DFT results

Task: estimate the transition-state theory on r2SCAN+rVV10 (no better than guessing on published processes) result for the initial uptake of dichlorobis(cyclopentadienyl)hafnium with no inhibitor on Co(0001) (clean) vs. a-SiO2 (4.1 OH nm⁻²) (precursor supplied at 10 Pa) (remark: this method missed its lab check on sticking probabilities; first steps on ideal surfaces, not a film's selectivity; one patch of a glass that a learned potential made; the reference surface relaxed to a lower form; the slab has a lower form; this approach missed its lab check on selectivity; uptake on Co(0001) may be too high; uptake on SiO2 may be too low).
Answer: lg of the substrate-to-substrate uptake rate ratio, Co(0001) divided by SiO2, T = 250 °C 3.0 and lg of the substrate-to-substrate uptake rate ratio, Co(0001) divided by SiO2, T = 350 °C 3.6